Calculated properties

## freestanding (101)-oriented HfO₂ thin film 8 cation layers thick, cut from the ferroelectric orthorhombic Pca2_1 phase, spontaneous polarization along c, positive termination gains 1 F⁻ and negative termination has 1 O swapped for F, both per 36 Å²
HSE06 on r²SCAN+rVV10 geometries results
remark: not checked against measurements; the bare film is only metastable
ΔE_rxn per surface charge pair for bare slab + HF → modified slab + H₂O: -4.083 eV
change in ionization potential relative to the bare film (from the bulk VBM, averaged over both surfaces): 0.63 eV